First-principles data

NbAl$_3$ [I4/mmm], osmium diffusing by the vacancy mechanism, on the Al sublattice, in a pair with one Al vacancy by DFT (r2SCAN) (remark: this method missed its lab check) => activation energy of diffusion at a fixed vacancy concentration 1.07 eV
RhAl [Pm$\bar{3}$m], ruthenium diffusing by the vacancy mechanism, on the Rh sublattice, in a pair with one Rh vacancy by PBEsol on r²SCAN geometries (remark: the same calculation in r2SCAN missed its lab check) => activation energy of diffusion at a fixed vacancy concentration 4.11 eV
V2AlC [P63/mmc], Os migration by the vacancy mechanism, on Al's site, paired with a vacancy of Al by RPBE on r²SCAN geometries (remark: the same calculation in r2SCAN missed its lab check) => activation energy of diffusion at a fixed vacancy concentration 1.27 eV
WC [P-6m2], In migration by the vacancy mechanism, on C's site, paired with a vacancy of C by optB86b-vdW on r²SCAN geometries (remark: the same calculation in r2SCAN missed its lab check; an upper bound) => activation energy of diffusion at a fixed vacancy concentration 2.63 eV
WSi$_2$ [I4/mmm], zirconium diffusing by the vacancy mechanism, on the W sublattice, in a pair with one W vacancy by PBEsol on r²SCAN geometries (remark: the same calculation in r2SCAN missed its lab check; may not be converged with the cell's size; an upper bound) => activation energy of diffusion at a fixed vacancy concentration 6.71 eV
W2C [P-31m], Ir migration by the vacancy mechanism, on W's site, paired with a vacancy of W by optB86b-vdW on r²SCAN geometries (remark: the same calculation in r2SCAN missed its lab check) => activation energy of diffusion at a fixed vacancy concentration 2.42 eV
IrAl [Pm$\bar{3}$m], zinc diffusing by the vacancy mechanism, on the Al sublattice, in a pair with one Al vacancy by DFT (r2SCAN) (remark: this method missed its lab check; the ideal crystal is unstable in this method; an upper bound) => activation energy of diffusion at a fixed vacancy concentration 2.61 eV
TaSi2 [P6222], Ca migration by the vacancy mechanism, on Si's site, paired with a vacancy of Si by PBEsol on r²SCAN geometries (remark: the same calculation in r2SCAN missed its lab check) => activation energy of diffusion at a fixed vacancy concentration 0.63 eV